| Compound | Symmetry | Functional | Average distance between Rb and its 10 nearest neighbours [Å] | Average distance between K and its 10 nearest neighbours [Å] |
|---|---|---|---|---|
| Br<sub>2</sub>I<sub>4</sub>KNbRb | C2 | DFT (r2SCAN) | 3.850 | 3.834 |